Simulation summary

Crystal & Space group & System & Theory & Remark & Result \\
\hline
ZrSiO4 & I41/amd & La on Zr's site next to P on Si's site, charge -2, C1 symmetry & PBEsol at r2SCAN's lattice & - & average distance between the defect P atom and 3 neighboring O atoms 1.578 Å \\
N2O adsorbed on amorphous HfO2 with 6.7 F per nm² & - & coverage 0.84 per nm², intact & r2SCAN+rVV10 & one small patch, and a learned potential made the glass; the surface is metastable, as it has a lower form & deformation energy of the substrate 0.07 eV; energy cost of distorting the adsorbate from its free geometry to its adsorbed geometry 0.01 eV; E$_{int}$ between the deformed adsorbate and surface -0.68 eV; nonlocal correlation contribution to the adsorption energy (dispersion) -0.15 eV; change in zero-point energy upon adsorption 0.03 eV; maximum adsorbate vibrational wavenumber (harmonic approximation) 2377 cm^-1 \\
amorphous Ga-Zn mixed oxide with a molar Ga-to-Zn ratio of 2:1 & - & O atom (bonded to 2 Ga and 1 Zn; 3.33 Å from the defect) at interstitial H (charge +1; as a hydroxyl; nearest metals Ga at 2.3 Å, Ga at 2.6 Å, Ga at 2.7 Å, Ga at 3.1 Å and Ga at 3.3 Å) & r2SCAN & not checked against measurements; a learned potential made the glass; includes a lasting rearrangement of the glass; without the cell's charged background, about 0.2 eV higher per unit of positive charge; with the core hole its sign may differ & O 1s XPS binding energy shift (initial-state approximation) referenced to the mean of all O sites in the defect-free film -0.09 eV; initial-state oxygen 1s core-electron binding energy minus that of the same atom without the defect -0.15 eV \\
bare Cu(100) & - & C atom (bonded to 3 H and N; one of 4 alike) of intact adsorbed SiMe2(NMe2)2, coverage 0.99 per nm² & PBEsol ΔSCF on r2SCAN+rVV10 geometries & its lab check passed, but had no case like this; the hole is probably overscreened in this small cell & binding energy of the C 1s photoemission line (zero at the Fermi level, calibrated using one measured line) 285.88 eV \\
amorphous In-Ga-Zn oxide (In:Ga:Zn = 4:2:3) & - & O atom (of a hydroxyl; neighbours Zn at 2.10 Å (which has 4 O), In at 2.16 Å (6 O), In at 2.25 Å (6 O); H at 0.989 Å; 0.99 Å from the defect) at interstitial H (charge +1; as a hydroxyl; nearest metals Zn at 2.4 Å, Zn at 2.5 Å, Ga at 2.6 Å, In at 2.7 Å and In at 2.8 Å) & r2SCAN with a full core hole & such values missed their lab check; a learned potential made the glass & O K-edge absorption onset shift relative to the same atom without the defect 1.69 eV; O K-edge NEXAFS centroid shift referenced to the same atom without the defect 1.19 eV \\
pristine AlN(10$\bar{1}$0) & - & ordered monolayer of the sulfonic acid C8H18O3S (R-SO3H → RSO3* + H*, R = octyl, H* on a surface anion) & r2SCAN+rVV10 on rev-vdW-DF2 geometries & not checked against measurements; a small difference, which magnifies errors & ΔE$_{rxn}$ per additional molecule for a coverage change from 2.59 to 3.24 nm⁻² (exothermic if negative) -6.2 eV; ΔE$_{rxn}$ per additional molecule for a coverage change from 3.24 to 4.32 nm⁻² (exothermic if negative) -3.3 eV \\
OH- and H-passivated Ge(100)-2×1 (one of each per dimer, OH lining one side of the row and H the other) & - & Al atom (in C4H10AlO; bonded to O and C, and to 2 O of the surface) of the adsorbed product of the step O-H* + AlMe2(OiPr) → O-AlMe(OiPr)* + CH4, coverage 0.78 per nm² & r2SCAN ΔSCF on r2SCAN+rVV10 geometries & not checked against measurements; the product may have lower forms & Al 2p3/2 XPS chemical shift with respect to Al bound to O and 2 C in gas-phase dimethylaluminium isopropoxide -1.60 eV; initial-state part of the Al 2p3/2 shift (relative to Al bonded to O and 2 C in gaseous AlMe2(OiPr)) -0.12 eV; screening contribution to the Al 2p3/2 CLS vs. Al bonded to O and 2 C in gas-phase Me2AlOiPr -1.48 eV \\
clean Au(100) surface after uptake of 17.8 S atoms/nm² & - & reaction 1/2 S2(g) → S(surface), 1.34 nm² cell & rev-vdW-DF2//r2SCAN+rVV10 & r2SCAN+rVV10 missed its lab check; a rebuilt layer, which a real surface needn't reach & cumulative average reaction energy up to this coverage, starting from zero -0.85 eV; mean differential reaction energy over the coverage step from 11.9 per nm² to this coverage -0.71 eV \\
B-doped anatase TiO$_2$ (3 B substituting for Ti and 1 interstitial B per 16 formula units) & - & lowest arrangement found, stress-free, space group P1, the ideal anatase cell's axes a ≤ b & LDA & not checked against measurements & lattice constant a 3.769 Å; b-axis length 3.784 Å; cell length c 9.223 Å; V$_{cell}$/Z 32.86 Å^3; largest absolute difference between a cell angle and 90° 1.5 degrees \\
monoclinic ZrO$_2$ & - & technetium substitutional on zirconium, charge +1, spin 1, about C1 symmetry, nucleus: O with 1 Tc at 2.05 Å and 3 Zr at 2.18 to 2.31 Å, 2.05 Å from the atom with the most spin & HSE06 & - & ¹⁷O principal hyperfine coupling constant (smallest in magnitude) -1.40 MHz; principal component of A(¹⁷O) with the second-largest magnitude 5.20 MHz; largest-magnitude principal value of the ¹⁷O hyperfine tensor -8.28 MHz; core-polarization contribution to the ¹⁷O isotropic hyperfine coupling constant 1.62 MHz \\
OH adsorbed on Mo(321) precovered with 7.2 Cl per nm² & - & 1.11 nm² cell & rev-vdW-DF2 & - & shortest adsorbate-to-substrate O–Mo bond distance 2.06 Å; adsorbate O–H bond length 0.98 Å \\
β-Ga2O3 & C2/m & Be on Ga's site next to Zn on Ga's site, in its lowest form at each charge & HSE06 & the pair may not be bound; not checked against measurements & formation enthalpy change ΔH$_f$ of the defect (q = -2, E$_F$ = E$_{VBM}$) at -1.5% hydrostatic volumetric strain -43 meV; formation enthalpy change ΔH$_f$ of the defect (q = -2, E$_F$ = E$_{VBM}$) at +1.5% hydrostatic volumetric strain 30 meV; strain-induced shift in formation energy under -2% in-plane biaxial strain on (001), q = -2, E$_F$ = E$_{VBM}$ -80 meV; strain-induced shift in formation energy under +2% in-plane biaxial strain on (001), q = -2, E$_F$ = E$_{VBM}$ -167 meV; strain-induced shift in formation energy for charge state q = -2 with E$_F$ at the valence band maximum, uniaxial stress along [100], ε = -1% 7 meV; strain-induced shift in formation energy for charge state q = -2 with E$_F$ at the valence band maximum, uniaxial stress along [100], ε = +1% -15 meV \\